{"formula": "HfPt₂", "sg": "I4/mmm, no. 139", "xc": "r2SCAN+SOC", "DOS within ~0.2 eV of E_F [states/eV per atom]": 0.588, "average band velocity magnitude at E_F [10⁵ m/s]": 3.748}
{"formula": "nickel aluminate", "sg": "I4₁/amd, no. 141", "case": "scandium substituting for aluminum, 1/8 substitution", "xc": "DFT (LDA)", "DOS within ~0.4 eV of E_F [states/eV per atom]": 0.447, "spin polarisation in the vicinity of the Fermi level [%]": -98.82, "cell spin magnetic moment [Bohr magnetons]": 7.999, "largest single-site spin moment (m_max) [Bohr magnetons]": 1.547}
{"formula": "YBiV₂O₈ (100) surface", "sg": "I4̄m2, no. 119", "case": "3.6 Å thick film", "xc": "SOGGA", "ionization potential [eV]": 6.95}
{"formula": "CrPd₁₄Ag", "sg": "P4/mmm, no. 123", "case": "neutral boron interstitial defect, 32 atoms per supercell", "xc": "DFT (r2SCAN)", "DOS within ~0.4 eV of E_F [states/eV per atom]": 1.103, "spin polarisation in the vicinity of the Fermi level [%]": 26.91, "cell spin magnetic moment [Bohr magnetons]": 3.707, "largest single-site spin moment (m_max) [Bohr magnetons]": 3.340}
{"formula": "YTe₂", "case": "slab cut parallel to the (100) plane, t ≈ 11 Å, outermost Te atoms replaced with Se", "xc": "DFT-PBEsol", "work function φ [eV]": 5.62}
{"formula": "MgPd₂Cu", "sg": "I4/mmm, no. 139", "case": "platinum substituting for palladium (site 1 of 2), 1/16 substitution", "xc": "DFT-PBEsol", "energy of substitution [eV]": -0.12}
{"formula": "CaRuCuSi₂", "case": "slab cut parallel to the (100) plane, t ≈ 8 Å, outermost Ca atoms replaced with La", "xc": "BLYP", "work function φ [eV]": 3.08}
{"formula": "Li₃RuO₄", "sg": "P2/c, no. 13", "case": "neutral lithium vacancy defect (site 1 of 3), 32 atoms per supercell", "xc": "GW (G0W0@r2SCAN)", "calculated maximum bandgap in the neighbourhood of the Fermi energy [eV]": 1.393, "calculated energy gap between occupied and unoccupied states [eV]": 1.393}
{"formula": "Ca₂RhF₈", "sg": "C2/m, no. 12", "xc": "DFT (r2SCAN)", "calculated energy band gap [eV]": 0.24}
{"formula": "wolframite-type ScTaO4", "sg": "P2/c", "case": "Mo substituting for Ta, 1 in 4", "xc": "hybrid DFT (HSE06)", "remark": "doubtful: it includes the strain energy of another functional's geometry", "energy of substitution [eV]": 4.15}
{"formula": "Ru₂PtNiAl₄", "sg": "R3̄m, no. 166", "case": "neutral antisite nickel on the aluminum sublattice (next to 6 Al, 1 Ni, 3 Pt and 4 Ru), 32-atom supercell, referenced to the pure elements", "xc": "hybrid DFT (HSE06)", "remark": "doubtful: it includes the strain energy of another functional's geometry", "E_f [eV]": 1.82}
{"formula": "Fe2Pd3Ni7", "sg": "Cmmm", "xc": "hybrid DFT (HSE06)", "remark": "doubtful: it includes the strain energy of another functional's geometry", "formation energy [eV/atom]": -0.19}